DFT results

Crystal & System & Theory & Remark & Energy of the activated complex (ref. charge-neutral passivated site alone and free H$_{2}$) [eV] \\
\hline
O DB with three Hf back bonds near the amorphous HfO$_{2}$/monolayer WS$_{2}$ interface & 1.8 Å into the amorphous HfO2 from interface 1, total charge 0, reaction: O-H + H′2 → O-H′ + HH′ & RPBE & one path at one site in one model; an end point may not be fully relaxed; more than one step, with one saddle converged; not checked against measurements & 1.51 \\